compound	symmetry	functional	density of electronic states g(E) within roughly 0.4 eV on either side of the Fermi level [states/eV per atom]
Mo3WN2	Cm, monoclinic	r²SCAN	0.578